Computed values

Within HSE06+D3, monoclinic NbW2Se2S3Cl [Pm, monoclinic] is found to have a formation enthalpy of -0.97 eV/atom. tetragonal bismuth hafnium zirconium oxide BiHf7Zr8O32 [P-42m, tetragonal] was studied in r2SCAN meta-GGA, where its formation enthalpy equals -3.55 eV/atom. Within r2SCAN meta-GGA, tetragonal intermetallic Hf7AgGa2 [P4/mmm, tetragonal] is found to have a formation enthalpy of -0.21 eV/atom. Within r2SCAN meta-GGA, cubic magnesium aluminum antimonide MgAl7Sb8 [F-43m, cubic] is found to have a formation enthalpy of -0.23 eV/atom.